transition-state theory on optB88-vdW//r²SCAN+rVV10 run on amorphous HfO2 film surface with an areal OH density of 6.7/nm², trimethylindium adsorbed on a full inhibitor layer of aniline (bound by aniline + OH* → C6H6N* + H2O; 4.2 per nm²), less one molecule per cell,, 1.19 nm² surface unit cell (remark: not checked against measurements; one patch of a glass that a learned potential made; with estimated vibrations) finished: Arrhenius activation energy of molecular desorption (250 °C) = 0.77 eV, log10 of the rate constant of molecular desorption in s⁻¹ (150 °C) = 7.2, log10 of the rate constant of molecular desorption in s⁻¹ (250 °C) = 8.9, log10 of the rate constant of molecular desorption in s⁻¹ (350 °C) = 10.1
r²SCAN+rVV10 run on clean (100) surface of TiN, reaction SiMe2(C2H4CF3)(NMe2) → SiMe2(C2H4CF3)* + NMe2* (SiMe2(C2H4CF3)(NMe2) = (dimethylamino)dimethyl(3,3,3-trifluoropropyl)silane), 1.16 nm² surface unit cell (remark: not checked against measurements) finished: reaction energy (from the separated reactants to the adsorbed products) = -0.68 eV